Calculated properties

CuPb$_{4}$Se$_{4}$I (P3m1, No. 156); HSEsol; V/N 28.1 Å^3/atom
RhSnSbO6 (Pc); r2SCAN; high-frequency dielectric constant ε$_{∞}$ (r2SCAN) 6.01
Al$_{6}$Sb$_{4}$Te$_{3}$ (Imm2, No. 44); r²SCAN+rVV10; mass density 4.33 g/cm^3; formation energy with respect to competing phases 6 meV atom⁻¹; cohesive energy E$_{c}$ 3.51 eV per atom
MgYLuS$_{4}$ (Imma, No. 74); r2SCAN; bulk modulus B 68 GPa
CoAlB$_{2}$O$_{6}$ (R$\bar{3}$, No. 148); r²SCAN+U+rVV10; mass density 4.31 g/cm^3; formation energy with respect to competing phases 18 meV atom⁻¹
ZnCdGeSe$_{4}$ (I$\bar{4}$, No. 82); r2SCAN; formation energy from the elements -0.59 eV per atom
BiLiS$_{2}$ (R$\bar{3}$m, No. 166), anion: S; r2SCAN; hydrolysis energy (forming H$_{2}$S) -0.02 eV per H₂O
In$_{3}$MgGeP$_{5}$ (C222$_{1}$, No. 20), bands: hse06, direction: fastest, kelvin: 300, field: 100, length: 50; ensemble Monte Carlo (on r²SCAN's valleys corrected by HSE06); mean electron velocity over the first 50 nm of travel (E = 100 kV/cm) 2.13 10⁷ cm/s; electron drift mobility in the field direction from Monte Carlo simulation 2300 cm²/Vs